compound & space group & system & method & result \\
\hline
Mg2AlBiO6 & R3 & point defect V_Mg^0 (site 2 of 2), 40-atom simulation cell & r2SCAN meta-GGA & mean radial shift ⟨Δr⟩ of the defect's first neighbours (negative if inward) 0.156 angstrom; max. displacement of host atoms 0.187 angstrom \\
CuAuO2 & P63/mmc & - & r2SCAN meta-GGA & a 2.985 angstrom; c 12.14 angstrom; calculated density 10.37 g cm⁻³; ⟨dNN⟩ 2.005 angstrom; closest atom–atom distance 2.000 angstrom \\
SrZrPd2 & P4/mmm & - & r2SCAN meta-GGA & N(E) within ~0.4 eV of EF 0.573 states/eV per atom \\
Hf5Zn & P4/mmm & - & HSE03 & N(E) within ~0.4 eV of EF 0.879 states/eV per atom \\